DFT results

[AM05] Ru2PtAg in P3m1, at 4 GPa: density of states within about 0.4 eV of the Fermi level = 0.693 states/eV per atom
[DFT-LDA] orthorhombic Ni₉PdFeMn in Amm2: density of states within about 0.4 eV of the Fermi level = 1.266 states/eV per atom, spin polarisation near the Fermi level = -21.38 %, largest spin moment on one atom = 2.766 μB